Computed values

[r2SCAN shifted to the HSE06 gap] Pm6TeO12 in R-3: refractive index extrapolated to infinite wavelength = 1.95, electronic part of the relative permittivity (εel) = 3.81, index of refraction at 589 nm = 1.99, birefringence Δn at long wavelengths = 0.014, 589 nm birefringence = 0.013, constringence = 41
[r2SCAN+rVV10] Cs2SbHCl6 in Cm: electron effective mass = 0.87 m0